When the reaction HfCl4 → HfCl3* + Cl* at a full inhibitor layer of diethyl disulfide (bound by Et2S2 → 2 C2H5S*; 2.5 per nm²) on clean ruthenium (0001) surface (surface cell area 1.57 nm², p = 10 Pa) is calculated with transition-state theory on rev-vdW-DF2//r²SCAN+rVV10 (remark: not checked against measurements; the inhibitors move aside, over an unknown barrier; the product can fall back, so it assumes a further step that takes 1 s; the top may be a constrained point on the way into the layer; with estimated vibrations), the log10 of the site-normalised net rate (s⁻¹) at 150 °C, parallel reactions not considered is -4.8, the log10 of the site-normalised net rate (s⁻¹) at 250 °C, parallel reactions not considered is -5.6 and the log10 of the site-normalised net rate (s⁻¹) at 350 °C, parallel reactions not considered is -6.8.

When tetragonal Pb₂Rh in I4/mcm, tetragonal (r2SCAN-relaxed structure) is calculated with PBEsol + Boltzmann transport with a constant mean free path (remark: the same calculation in r2SCAN missed its lab check; the mean Hall coefficient's sign depends on the scattering that is assumed), the ordinary low-field Hall coefficient RH for B ∥ a at 295 K (negative for electrons) is 0.332 ×10⁻¹⁰ m³/C, the low-field ordinary Hall coefficient RH at 295 K for B ∥ c is -3.18 ×10⁻¹⁰ m³/C and the ordinary Hall effect (OHE) coefficient averaged over orientations at 295 K (weak field, negative for electrons) is -0.838 ×10⁻¹⁰ m³/C.

When W_Al in RuAl(100) (Al termination, depth 5.8 Å) is calculated with rev-vdW-DF2 (remark: this method missed its lab check on pure metals), the formation energy of substitutional W on the Al site (referenced to the elemental solids) is 0.32 eV.

When an F atom (bonded to 2 Cu of the surface; one of 3 alike) of reacted SF6 (split into F3S (with no bond to the surface) and 3 × F (on Cu)) on adsorbate-free Cu(111) (surface concentration Γ = 1.14 nm⁻²) is calculated with PBEsol ΔSCF on r²SCAN+rVV10 geometries (remark: its lab check passed, but had no case like this; other products may be lower), the binding energy Eb of the fluorine 1s level with respect to the Fermi energy after calibration to one experimental line is 683.25 eV.